First-principles data

Calculations on the (100) surface plane of Hf₃Si₂ (P4/mbm, #127) (10.5 Å slab) with r²SCAN yield an electronic DOS in a window of about ±0.2 eV centered on the Fermi energy of 0.763 states/eV per atom. Calculations on the (100) surface plane of Sc₂Pt₂Ga (Immm, #71) (4.2 Å slab) with r²SCAN yield a mean nearest-neighbour distance of 2.591 Å, a distance between the top and bottom atomic planes of the slab of 2.819 Å and a min. internuclear distance of 2.551 Å. Calculations on the (110) surface plane of Fe₇Co (Fmmm, #69) (5.9 Å slab) with r²SCAN (remark: doubtful) yield a specific surface energy of 2.49 J/m^2. Calculations on Hg5S2Te3 (I-4m2) with Stillinger-Weber (force field) yield a minimum optical phonon frequency ω_min at the Γ point (imaginary modes negative) of 32.13 cm^-1. Calculations on CaYPt4Sn2 (P-6m2) with HSE12s yield an electronic DOS in a window of about ±0.4 eV centered on the Fermi energy of 0.420 states/eV per atom. Calculations on a neutral Inᵢ center in ordered In₀.₇₅Ga₀.₂₅Se₀.₈₇₅S₀.₁₂₅ (P3m1, #156) (48-atom simulation cell, with respect to the elemental phases) with r2SCAN+D3(BJ) yield a formation energy of 1.50 eV. With v2-sregTM, we obtain for a neutral V_Mo center in Zr₂MoAu (P4/mmm, #123) (periodic cell with 32 atoms) an electronic DOS in a window of about ±0.4 eV centered on the Fermi energy of 0.813 states/eV per atom. Calculations on the (110) surface of YZrN2 (P4/mmm) (9.4 Å film) with TM (remark: doubtful) yield a work function φ of 1.90 eV.